| crystal | symmetry | system | method | remark | result |
|---|---|---|---|---|---|
| UCuTl2Br8 | P2/m, No. 10 | - | r2SCAN+U | - | mh* along b 2.2 m_0; m*h (2° off [101]) 20 m_0 |
| CuAsTeO6 | P-31c, No. 163 | - | r2SCAN meta-GGA | elastically unstable | density 5.92 g cm⁻³ |
| V4O3F9 | P1, No. 1 | - | r2SCAN+U | - | magnetic polarization J 0.29 T |
| Rb3K2CuSb2 | R-3m | 121Sb Mössbauer spectrum | r2SCAN+rVV10 | - | isomeric shift of Sb referred to InSb 1.26 mm/s; Mössbauer quadrupole coupling of antimony -0.54 mm/s; antimony electric field gradient (Vzz) 1.24 ×10²¹ V/m²; quadrupole asymmetry parameter for antimony 0.00 |
| Sc2ErNa3Se6 | C2/m, No. 12 | - | r2SCAN meta-GGA | - | electron effective mass along the b axis 0.57 m_0; electron effective mass at 4° from the a axis 0.62 m_0; electron mass 4° off the ab-plane normal 1.1 m_0 |
| TcCoLaO6 | P312, No. 149 | - | HSE06 hybrid DFT | - | maximum absolute local magnetic moment on Tc (atomic-sphere integration) 0.56 μB |
| Mn3Pt | I4/mmm | - | r2SCAN meta-GGA | - | average Bader volume of Mn 12.1 Å³; average Bader volume of Pt 22.2 Å³ |
| Ru2TiY | P4/mmm, No. 123 | - | r2SCAN meta-GGA | - | K0 162 GPa |
| Bi2S3 | R-3c, No. 167 | - | r2SCAN+rVV10 | - | nearest-neighbour Bi–S distance 2.81 Å |
| Zn3RhY | P21/m, No. 11 | - | r2SCAN meta-GGA | - | calculated band-gap energy 0.00 eV |
| Cu2YLaGe2 | P-3m1, No. 164 | - | r2SCAN meta-GGA | - | n(La 5d) per atom summed over filled states 2.1; mean energy of the filled lanthanum 5d states measured from the Fermi level -2.51 eV; n(La 4f) per atom summed over filled states 0.2; mean energy of the filled lanthanum 4f states measured from the Fermi level -1.75 eV; n(Y 4d) per atom summed over filled states 2.0; mean energy of the filled yttrium 4d states measured from the Fermi level -2.77 eV |
| Cs4Ag3F10 | I4/mmm | - | r2SCAN meta-GGA | - | spin polarization of the current -28 % |